formula, space group, system, theory, remark, result
Sr₆SeSTe₄, No. 12, -, vdW-DF-cx, doubtful, mean electron effective mass 0.34 electron masses
RbMgSbI₆, No. 149, 6 GPa, r2SCAN, -, volume 35.7 Å³ per atom